DFT results

| Crystal | Symmetry | Case | Method | a [Å] | Cell parameter along the c axis [Å] | ⟨dNN⟩ (dopant site, 5-fold coordination) [Å] | Atomic volume change ΔΩ/Ω0 [%] |
|---|---|---|---|---|---|---|---|
| CuGaO3SSr2 | P4/nmm | tin substitutional on gallium, 12.5% Sn | r2SCAN | 3.899 | 15.71 | 2.064 | 1.901 |